Simulation summary

crystal & theory & remark & result \\
\hline
Fd-3m LaNi2(111) on F-43m InSb(110), fit 2 & r2SCAN+rVV10 with HSE06 band edges & this method failed a lab check: a barrier's change between two metals on one substrate & Schottky barrier Φ$_{n}$ -0.101 eV; Schottky barrier Φ$_{p}$ 0.190 eV \\
junction between Zn$_{0.875}$Mg$_{0.125}$O and Mg$_{0.125}$Cd$_{0.125}$Zn$_{0.75}$O grown on GaN(10$\bar{1}$0) & HSE06 + spin-orbit coupling & - & conduction band lineup (Mg0.125Cd0.125Zn0.75O measured from Zn0.875Mg0.125O) -0.272 eV; calculated band gap of Zn0.875Mg0.125O 2.74 eV; calculated band gap of Mg$_{0.125}$Cd$_{0.125}$Zn$_{0.75}$O 2.41 eV \\
ML MoS$_{2}$ in contact with ZrC (100) & r2SCAN+rVV10 with HSE06 band edges & this method failed a lab check: a barrier's change between two contacts, against spectra & Schottky barrier Φ$_{n}$ 0.184 eV; Schottky barrier Φ$_{p}$ 1.89 eV \\
hexagonal AcBr$_{3}$ (10$\bar{1}$1) covered by hexagonal NdGa$_{2}$ (10$\bar{1}$2) & r2SCAN+rVV10 & this method failed a lab check: work of separation & interfacial work of separation 0.842 J/m2 \\
trigonal Mg$_{3}$Sb$_{2}$ (10$\bar{1}$1) covered by hexagonal YbSi$_{2}$ (11$\bar{2}$0) & r2SCAN+rVV10 & - & minimum atom–atom distance between film and substrate 2.68 angstrom; interface dipole (ID) 0.265 eV \\
W (110) (Im$\bar{3}$m) covered by TaN (10$\bar{1}$0) (P$\bar{6}$m2), coincidence cell 2 & r2SCAN+rVV10 & - & interfacial work of separation 3.63 J/m2; minimum atom–atom distance between film and substrate 2.02 angstrom; contact potential difference Φ(TaN) − Φ(W) 0.401 eV \\
GaN/B$_{0.3}$Al$_{0.7}$N interface & dielectric-dependent PBE0 & a learned potential made the glass & calculated dielectric film band gap (E$_{g}$) 4.56 eV \\
4H-SiC/Pr$_{0.5}$Zr$_{0.5}$O$_{1.07}$N$_{0.46}$ interface & r2SCAN & a learned potential made the glass & density of the dielectric 5.71 g/cm^3; insulator ε$_{∞}$ 4.99 \\
vertical WS$_{2}$/ZrSe$_{3}$ heterostructure of monolayers & HSE06 with r2SCAN's spin-orbit shift & - & calculated band gap of ZrSe$_{3}$ 1.22 eV; calculated band gap of WS$_{2}$ 2.04 eV \\
Br-doped Cu at 750 K & r2SCAN & - & grain-boundary segregation free energy ΔG$_{seg}$ -1.09 eV; most negative segregation energy -1.35 eV; volume misfit of the solute atom 11.8 Å^3 \\
hexagonal Zr$_{2}$N$_{2}$S (0001) covered by hexagonal Dy (0001) & r2SCAN+rVV10 & this method failed a lab check: work of separation & interfacial work of separation 3.61 J/m2 \\
hexagonal Ti$_{2}$AlC (0001) covered by hexagonal BaAg$_{5}$ (0001) & r2SCAN+rVV10 & - & interfacial work of separation 3.13 J/m2; minimum atom–atom distance between film and substrate 2.84 angstrom; contact potential difference Φ(BaAg$_{5}$) − Φ(Ti$_{2}$AlC) -0.717 eV \\
cubic GaAs (110) covered by trigonal MgO$_{2}$H$_{2}$ (0001), coincidence cell 2 & r2SCAN+rVV10 & - & interfacial work of separation 0.211 J/m2; minimum atom–atom distance between film and substrate 2.70 angstrom; interface dipole (ID) -0.191 eV \\
cubic BaF$_{2}$ (111) covered by rhombohedral Sb$_{2}$Te$_{3}$ (0001) & r2SCAN+rVV10 & - & interfacial work of separation 0.300 J/m2; minimum atom–atom distance between film and substrate 3.53 angstrom; interface dipole (ID) 0.193 eV \\
vertical BN/WS$_{2}$ heterostructure of monolayers & r2SCAN+rVV10 with HSE06 band edges & - & conduction band lineup (BN measured from WS$_{2}$) 2.76 eV \\
Cmcm DyCl3(001) on P63mc ZnO(10-10) & r2SCAN+rVV10 & - & interfacial work of separation 0.447 J/m2; minimum atom–atom distance between film and substrate 2.18 angstrom; interface dipole (ID) 0.823 eV \\